DFT results

When BaLaNi₂Ru₂Ge₄ in C222 is calculated with BEEF-vdW, the calculated band gap is 0.00 eV.
When Ti₃Rh in Pm3̄n is calculated with DFT-LDA, the calculated band gap is 0.00 eV.
When Y₂CuGa in P4/mmm is calculated with HISS, the calculated band gap is 0.00 eV.
When BeCu₄S₄Te in R3m is calculated with HSEsol, the calculated band gap is 0.00 eV.
When La₂Cu₃Ge in Pmm2 is calculated with SOGGA11, the calculated band gap is 0.00 eV.
We ran HSE12+SOC on HfRuRh₂B in P4/mmm and found that its calculated band gap is 0.00 eV.
When C6N6O3 in P63/m is calculated with mTASK, the calculated band gap is 3.40 eV.
We ran HSE06 hybrid DFT on MgAg₂SnSe₄ in P4̄2m (uniaxial strain ε = -1.5% along [001]) and found that its calculated band gap is 0.98 eV.